Simulation summary

Formula  Symmetry  Functional  Lowest optical phonon frequency at Γ (imaginary shown as negative) [1/cm]
Y3Ge2  P4/mbm  SevenNet-l3i5 (machine-learned potential)  83.26
MgYPt2  Fm-3m  SevenNet-l3i5 (machine-learned potential)  54.48